crystal  space group  case  method  remark  result
Ba2CdTeO6  R-3  (0001) biaxial strain, ε = +1.2%  PBEsol  -  lowest optical phonon frequency at Γ (imaginary shown as negative) 65.04 cm-1; mean electronic dielectric constant ε_∞ 4.776; polarization-averaged long-wavelength refractive index 2.185
Pb4Br4I3Cl  Cm  -  rVV10  doubtful: the cell and its end members may not have kept one structure  mixing enthalpy with respect to P21/m PbBrI and P21/m PbBrCl 14.72 meV atom⁻¹
Mg3Nb2O8  C2/m  -4.5% uniaxial strain along [001]  r2SCAN  -  atomic volume 11 Å3/atom
MgYNO  Pmc21  using the MgLaNO cell parameters  HSE06  -  mean nearest-neighbour distance 2.163 Å; average Y-site bond length (4 nearest neighbors) 2.284 Å
Mg2CdZn2O5  Imm2  -  r2SCAN  doubtful  hole eff. mass (directional harmonic avg.) 1.024 m0
As3PTe6  Pm  -  r²SCAN+D3(BJ)  doubtful: the cell and its end members may not have kept one structure  mixing enthalpy with respect to R-3m As2Te3 and R-3m P2Te3 -0.990 meV atom⁻¹
LuScZnIn  I4/mmm  +3% biaxial strain in the (110) plane  SG4  -  density of states within about 0.2 eV of the Fermi energy 0.753 states/eV per atom; energy relative to the unstrained structure 9.637 meV atom⁻¹; average of the two in-plane principal stresses (tension taken as positive) 2.525 GPa
CsSnO6I  P312  -  PBE0+SOC  -  calculated E_gap 5.0 eV